F23InK8Mg7O [P4mm, no. 99]
functional: hybrid DFT (HSE06)
computed bandgap energy: 6.0 eV

Na5Mg10In4GaTe20 [I-4]
functional: r2SCAN+rVV10
computed bandgap energy: 2.4 eV

Ti4SnO10 [P-1]
functional: r2SCANh
computed bandgap energy: 3.2 eV

AlF4SSc [P4/mmm, no. 123]
functional: hybrid DFT (HSE06)
computed bandgap energy: 2.0 eV

Cs3F8Ga2H5N2 [P1, no. 1]
functional: hybrid DFT (HSE06)
computed bandgap energy: 4.7 eV

STe2 [C2, no. 5]
functional: HSE06 with spin-orbit coupling
computed bandgap energy: 1.0 eV

Bi2K [Fd-3m, no. 227]
functional: r2SCAN+rVV10
computed bandgap energy: 0.0 eV
experiment: band gap = 0 eV (a metal, no gap)

Be2GeP4Si [I-42m, no. 121]
functional: r2SCAN+rVV10
computed bandgap energy: 0.8 eV

La3NP2 [Pnma, no. 62]
functional: hybrid DFT (HSE06)
computed bandgap energy: 0.8 eV

BaNiO2 [Cmcm, no. 63]
functional: hybrid DFT (HSE06)
computed bandgap energy: 2.7 eV

Ni5O12Pt3 [P1, no. 1]
functional: DFT (r2SCAN)
computed bandgap energy: 0.0 eV

C2TiW [P4/mmm, no. 123]
functional: DFT (r2SCAN)
computed bandgap energy: 0.0 eV

BiCe8O24Th3 [P2/m, no. 10]
functional: hybrid DFT (HSE06)
computed bandgap energy: 1.4 eV

Ba3Sr9Bi4Br12 [C2]
functional: hybrid DFT (HSE06)
computed bandgap energy: 1.9 eV

Be3Te4Zn [I-42m, no. 121]
functional: hybrid DFT (HSE06)
computed bandgap energy: 2.8 eV

CaInMgSbSi [P3m1, no. 156]
functional: r2SCANh
computed bandgap energy: 0.6 eV